Calculated properties

At the r2SCAN+rVV10, from the Fermi surface level, Ca₃BiTe₂ [P-3m1] shows an average Drude plasma frequency of 2.54 eV.

According to r2SCAN+rVV10, Cs₄Cd₂GeSiTe₈ [Pca2₁] has a theoretical bandgap of 1.45 eV.